With r²SCAN+rVV10, we obtain for monoclinic (P21/c) ZrO2 with Pb on 9.38% of the cation sites and compensating vacancies on 4.69% of the O sites (stress-free, one quasi-random Zr29Pb3O61 cell) an average Z*_Born(Pb) of 3.35 e, an average Z*_Born(Zr) of 5.32 e and an average Z*_Born(O) of -2.69 e.
Calculations on monoclinic (P21/c) HfO2 with Pb on 6.25% of the cation sites and compensating vacancies on 3.12% of the O sites (stress-free, one quasi-random Hf30Pb2O62 cell) with r²SCAN+rVV10 yield an average Z*_Born(Pb) of 3.28 e, an average Z*_Born(Hf) of 5.15 e and an average Z*_Born(O) of -2.60 e.